non-crystalline SiO2 bearing 4.1 fluorine atoms per nm², etch step (*O)3SiF + H2O(g) → (*O)2SiF(OH) + *OH (H2O breaking the Si-O back bond), at the Si that starts bonded to F at 1.56, O at 1.61, O at 1.62 and O at 1.64 Å, whose 1.62 Å bond breaks, 1.45 nm² cell
functional: r2SCAN+rVV10
remark: one patch of a glass that a learned potential made; one site of one small amorphous model; the surface is metastable, as it has a lower form; charges from the smooth valence density
Bader charge of the reacting Si atom at the transition state: 3.25 e
Bader charge of the reacting H atom at the transition state: 0.68 e